DFT results

[RPBE//r2SCAN+rVV10] Mo(110) with a (2×1) overlayer of 0.5 ML O in threefold hollow sites, reaction Hf(NEtMe)4 → Hf(NEtMe)3* + NEtMe* (Hf(NEtMe)4 = tetrakis(ethylmethylamido)hafnium), 1.12 nm² cell (remark: r2SCAN+rVV10 missed its lab check on barriers; a lower path may exist; crowded by its periodic images): barrier height measured from the adsorbed state = 0.30 eV, transition-state level, with the zero of energy at the separated reactants = 1.83 eV
[r2SCAN+rVV10] H/Ru(0001) (θ = 1 ML, fcc hollows), reaction Hf(NEtMe)4 → C12H31HfN4* + H* (by C-H scission; Hf(NEtMe)4 = tetrakis(ethylmethylamido)hafnium), 1.01 nm² cell (remark: this method missed its lab check on barriers; crowded by its periodic images): barrier height measured from the adsorbed state = 1.08 eV, transition-state level, with the zero of energy at the separated reactants = -0.17 eV
[r2SCAN+rVV10] amorphous Al2O3 with 7.2 OH per nm², carrying the product of O-H* + Ru(C6H6)(chd) → O-Ru(C6H6)(chd·H)*, reaction Ru(C6H6)(chd·H)* + H2 → RuH(C6H6)* + chd·H2, 1.11 nm² cell (remark: not checked against measurements; a higher saddle may lie on the way; a lower path may exist; one patch of a glass that a learned potential made; the slab has a lower form): barrier height measured from the adsorbed state = 0.66 eV, transition-state level, with the zero of energy at the separated reactants = 0.54 eV
[ωB97M-V//r2SCAN+rVV10] methylated amorphous SiO2 (a model of SiOCH), with 2.8 Si-CH3 and 1.4 OH per nm², reaction C4H7O2* + H2 → nPrCOOH + H* at a full inhibitor layer of butanoic acid (bound by nPrCOOH + OH* → C4H7O2* + H2O; 0.7 per nm²), 1.45 nm² cell (remark: r2SCAN+rVV10 missed its lab check on layers' densities and losses; one patch of a glass that a learned potential made; the slab may have a lower form): barrier height measured from the adsorbed state = 1.70 eV, transition-state level, with the zero of energy at the separated reactants = 1.59 eV, ΔE, separated reactants → adsorbed products = 0.57 eV, ΔEr for non-interacting reactants going to non-interacting products = 1.23 eV, ΔE_des (gaseous product) = 0.67 eV
[optB88-vdW//r2SCAN+rVV10] bare TiN(100) slab, reaction AlHMe2 → C2H6Al* + H* (by C-H scission, on the surface's metal atoms; AlHMe2 = hydridodimethylaluminium) at a full inhibitor layer of butanethiol (bound by BuSH → C4H9S* + ½ H2; 5.6 per nm²), 1.78 nm² cell (remark: not checked against measurements; an unconfirmed saddle; its electronic state is in doubt; other bonds change too; the inhibitors move aside, over an unknown barrier; the reference layer relaxed to a lower form): barrier height measured from the adsorbed state = 2.19 eV
[ωB97M-V//r2SCAN+rVV10] product state of O-H* + Ru(C6H6)(chd) → O-Ru(C6H6)(chd·H)* on a-HfO2 at 6.7 OH nm⁻², reaction Ru(C6H6)(chd·H)* + H2 → Ru(chd·H)(H2)* + C6H6 (with the co-reactant's H-H bond parted), 1.19 nm² cell (remark: not checked against measurements; a lower path may exist; a structure isn't fully relaxed; one patch of a glass that a learned potential made; the saddle may be that of another motion): barrier height measured from the adsorbed state = 1.56 eV, transition-state level, with the zero of energy at the separated reactants = 1.42 eV
[HSE06-D3(BJ)//r2SCAN+rVV10] Si(100)-2×1 fully covered by H–Si–Si–NH2 dimers with the same orientation along the row, reaction [C4H9S]* + Ru(EtCp)2 → EtCp* + [C4H9S]Ru(EtCp) (Ru(EtCp)2 = bis(ethylcyclopentadienyl)ruthenium) at a full inhibitor layer of butanethiol (bound by BuSH + NH2* → C4H9S* + NH3; 3.4 per nm²), less one molecule per cell,, 1.18 nm² cell (remark: not checked against measurements; a higher saddle may lie on the way; crowded by its periodic images; from a constrained structure, not a true saddle): barrier height measured from the adsorbed state = 3.97 eV
[optB88-vdW//r2SCAN+rVV10] H/4H-SiC(0001) (one H on every first-layer Si), reaction Si-H* + Hf(NEtMe)4 → Si-NEtMe* + HfH(NEtMe)3 (Hf(NEtMe)4 = tetrakis(ethylmethylamido)hafnium), 1.56 nm² cell (remark: r2SCAN+rVV10 missed its lab check on barriers; a lower path may exist; on the hexagonally stacked one of this polytype's two terraces): barrier height measured from the adsorbed state = 2.66 eV, transition-state level, with the zero of energy at the separated reactants = 1.76 eV
[rev-vdW-DF2//r2SCAN+rVV10] H-passivated Ge(100)-2×1 with each dimer atom bonded to one H, reaction Ge-H* + MoO2Cl2 → Ge-MoO2Cl* + HCl, 1.28 nm² cell (remark: r2SCAN+rVV10 missed its lab check on barriers): barrier height measured from the adsorbed state = 1.05 eV, transition-state level, with the zero of energy at the separated reactants = 0.67 eV
[HSE06-D3(BJ)//r2SCAN+rVV10] amorphous WO3 with 4.1 OH per nm² (a model of tungsten's native oxide), carrying the product of Mo(PhEt)2 → Mo(PhEt)* + PhEt, reaction Mo(PhEt)* + H2 → Mo(H2)* + PhEt, 1.46 nm² cell (remark: not checked against measurements; a lower path may exist; from a constrained structure, not a true saddle; one patch of a glass that a learned potential made; the precursor's own reaction is doubtful): barrier height measured from the adsorbed state = 1.39 eV, transition-state level, with the zero of energy at the separated reactants = 1.26 eV
[RPBE//r2SCAN+rVV10] bare Co(0001) slab, reaction RuCp2 → Ru(C5H5)* + C5H5* (RuCp2 = bis(cyclopentadienyl)ruthenium), 0.84 nm² cell (remark: r2SCAN+rVV10 missed its lab check on barriers; a higher saddle may lie on the way; crowded by its periodic images; the adsorbed molecule has a nearly broken bond): barrier height measured from the adsorbed state = 0.75 eV
[optB88-vdW//r2SCAN+rVV10] bare W(110) slab, reaction [C4H9S]* + Mo(cht)(CO)3 → [C4H9S]Mo(cht)(CO)2* + CO (Mo(cht)(CO)3 = tricarbonyl(cycloheptatriene)molybdenum) at a full inhibitor layer of butanethiol (bound by BuSH → C4H9S* + ½ H2; 6.1 per nm²), 1.48 nm² cell (remark: not checked against measurements; from a constrained structure, not a true saddle; its electronic state is in doubt): barrier height measured from the adsorbed state = 8.23 eV
[optB88-vdW//r2SCAN+rVV10] amorphous Ta2O5 with 4.7 OH per nm², carrying the product of Ru(PhEt)(Et-chd) → RuC8H12* + C8H10* (and then C8H10 leaves to the gas), reaction Ru(Et-chd)* + H2 → Ru(H2)* + Et-chd (with the co-reactant's H-H bond parted), 1.27 nm² cell (remark: not checked against measurements; a barrierless path may exist; a higher saddle may lie on the way; a lower path may exist; includes a rearrangement of the surface; one patch of a glass that a learned potential made; the precursor's own reaction is doubtful; the slab has a lower form): barrier height measured from the adsorbed state = 1.33 eV
[HSE06-D3(BJ)//r2SCAN+rVV10] hydroxylated m-ZrO2(-111), bridging OH coverage 4.5 nm⁻², reaction Ru(acac)2(CO)2 → Ru(acac)(CO)2* + acac* (Ru(acac)2(CO)2 = bis(acetylacetonato)dicarbonylruthenium), 1.33 nm² cell (remark: r2SCAN+rVV10 missed its lab check on barriers; a higher saddle may lie on the way; crowded by its periodic images; includes a rearrangement of the surface; the adsorbed molecule has a nearly broken bond): barrier height measured from the adsorbed state = 1.26 eV
[optB88-vdW//r2SCAN+rVV10] bare NiAl(110) slab, reaction Ru(dmbd)(CO)3 → C9H9O3Ru* + H* (by C-H scission; Ru(dmbd)(CO)3 = tricarbonyl(2,3-dimethylbutadiene)ruthenium), 0.92 nm² cell (remark: r2SCAN+rVV10 missed its lab check on barriers; other bonds change too; the adsorbed molecule has a nearly broken bond): barrier height measured from the adsorbed state = 1.11 eV
[HSE06-D3(BJ)//r2SCAN+rVV10] a-Si3N4 slab terminated by NH2 (4.3 nm⁻²) and NH (4.3 nm⁻²), reaction N-H* + HfCp(NMe2)3 → N-Hf(C5H5)(NMe2)2* + HNMe2 (HfCp(NMe2)3 = (cyclopentadienyl)tris(dimethylamido)hafnium), 1.16 nm² cell (remark: r2SCAN+rVV10 missed its lab check on barriers; a lower, reacted state exists; its edge-sharing tetrahedra may be unusually reactive; one patch of a glass that a learned potential made; the slab has a lower form): barrier height measured from the adsorbed state = 0.62 eV
[ωB97M-V//r2SCAN+rVV10] Si0.5Ge0.5(100)-(2×1) slab with one H adsorbed on each atom of the surface dimers, reaction Ru(dmbd)(CO)3 → Ru(dmbd)(CO)2* + CO (Ru(dmbd)(CO)3 = tricarbonyl(2,3-dimethylbutadiene)ruthenium), 1.22 nm² cell (remark: r2SCAN+rVV10 missed its lab check on barriers; one random arrangement of the alloy): barrier height measured from the adsorbed state = 1.68 eV, transition-state level, with the zero of energy at the separated reactants = 0.99 eV
[optB88-vdW//r2SCAN+rVV10] bare TiC(100) slab, reaction RuCp2 → Ru(C5H5)* + C5H5* (RuCp2 = bis(cyclopentadienyl)ruthenium), 1.21 nm² cell (remark: r2SCAN+rVV10 missed its lab check on barriers; a lower path may exist; a structure isn't fully relaxed; the path was followed in a higher electronic state): barrier height measured from the adsorbed state = 2.03 eV, transition-state level, with the zero of energy at the separated reactants = 1.33 eV
[rev-vdW-DF2//r2SCAN+rVV10] bare cubic TaN(100), distorted, reaction RuCpEt(CO)2 → RuC9H10O2* (in which its C bonds to the surface's N; RuCpEt(CO)2 = dicarbonyl(cyclopentadienyl)(ethyl)ruthenium), 1.54 nm² cell (remark: r2SCAN+rVV10 missed its lab check on barriers; a structure isn't fully relaxed; its electronic state is in doubt; the ideal slab's distortion is peculiar to this cell): barrier height measured from the adsorbed state = 0.91 eV, transition-state level, with the zero of energy at the separated reactants = -1.62 eV
[optB88-vdW//r2SCAN+rVV10] amorphous MoO3 with 4.1 OH per nm² (a model of molybdenum's native oxide), reaction O-H* + Mo(PhEt)2 → O-Mo(PhEt)(PhEt·H)* (Mo(PhEt)2 = bis(ethylbenzene)molybdenum), 1.46 nm² cell (remark: r2SCAN+rVV10 missed its lab check on barriers; a higher saddle may lie on the way; a lower path may exist; one patch of a glass that a learned potential made; other bonds change too): barrier height measured from the adsorbed state = 1.68 eV, transition-state level, with the zero of energy at the separated reactants = -1.13 eV
[r2SCAN+rVV10] bare NiSi(010), in the setting Pnma, whose b is the shortest axis, reaction Ru(EtCp)2 → Ru(EtCp)* + EtCp* (Ru(EtCp)2 = bis(ethylcyclopentadienyl)ruthenium), 1.13 nm² cell (remark: this method missed its lab check on barriers; a higher saddle may lie on the way; crowded by its periodic images; the adsorbed molecule has a nearly broken bond; the slab has a lower form): barrier height measured from the adsorbed state = 0.42 eV
[rev-vdW-DF2//r2SCAN+rVV10] bare Cu(111) slab, reaction C8H20NSi* → CH2* + C7H18NSi* at a full inhibitor layer of butyl(dimethylamino)dimethylsilane (bound by SiMe2(nBu)(NMe2) → SiC8H20N* + ½ H2; 1.3 per nm²), 1.48 nm² cell (remark: r2SCAN+rVV10 missed its lab check on layers' densities and losses; an unconfirmed saddle; other bonds change too; the saddle may be that of another motion): energy barrier = 1.56 eV
[r2SCAN+rVV10] amorphous InGaZnO4 with 6.9 OH per nm², reaction Hf(OtBu)4 → Hf(OtBu)3* + OtBu* (with one of the surface's OH pulled off it and onto the Hf in the product's settled form; Hf(OtBu)4 = tetrakis(tert-butoxo)hafnium), 2.33 nm² cell (remark: this method missed its lab check on barriers; a lower path may exist; includes a rearrangement of the surface; one patch of a glass that a learned potential made; the adsorbed molecule has a nearly broken bond; the slab has a lower form): barrier height measured from the adsorbed state = 1.58 eV
[HSE06-D3(BJ)//r2SCAN+rVV10] wurtzite CoO(0001) with 5.7 bridging OH per nm² (a model of cobalt's native oxide), carrying the product of Ru(tmm)(CO)3 → C7H5O3Ru* + H* (by C-H scission, and then H2O leaves to the gas, taking the surface's OH with it), reaction Ru(CO)3(C4H5)* + H2 → Ru(CO)2(C4H5)(H2)* + CO, 1.40 nm² cell (remark: not checked against measurements; a lower path may exist; the precursor's own reaction is doubtful): barrier height measured from the adsorbed state = 2.64 eV, transition-state level, with the zero of energy at the separated reactants = 2.48 eV